Computed values

compound & case & functional & remark & result \\
\hline
amorphous In-Ga oxide (In:Ga = 1:1) & Ga atom (with a share of the trapped electrons; neighbours O at 1.85, 1.87 and 1.94 Å; nearest metal Ga at 2.45 Å; 1.4 Å from the defect) at an O vacancy (charge 0; the missing O was bonded to 3 Ga; nearest metals Ga at 1.4 Å, Ga at 1.9 Å, Ga at 2.3 Å, In at 3.4 Å and Ga at 3.7 Å) & r²SCAN & not checked against measurements; a learned potential made the glass; with the core hole its sign may differ & initial-state Ga 1s binding-energy shift (relative to its element's mean in the defect-free film) -0.36 eV; initial-state Ga 1s binding-energy shift (relative to the same atom without the defect) -0.13 eV \\
α-cristobalite SiO₂(101) at a hydroxyl coverage of 4.9 nm⁻² (one OH per silanol Si) & reaction O-Al(iBu)2* → O-AlH(iBu)* + Me2C=CH2 (β-hydride elimination; following O-H* + Al(iBu)3 → O-Al(iBu)2* + isobutane; the grafted Al is bonded to one O and one OH of the surface), simulation box cross-sectional area: 1.63 nm2 & HSE06-D3(BJ)//r2SCAN+rVV10 with a CCSD(T) cluster correction & not checked against measurements; a higher saddle may lie on the way & activation barrier 2.00 eV; reverse barrier (from the adsorbed products) 0.72 eV \\